Benchmark for UCo2Ge2 (I4/mmm)

Band gap
- experiment: 0 eV (LT, ThCr2Si2 type, a metal, no gap)
- calculated, WC: 0.00 eV
- calculated, PBEsol+SOC: 0.00 eV
- calculated, rVV10: 0.00 eV
- calculated, HSE06 hybrid DFT: 0.00 eV
- calculated, DFT-LDA: 0.00 eV
- calculated, DFT (PBEsol): 0.00 eV
- calculated, r2SCAN meta-GGA: 0.00 eV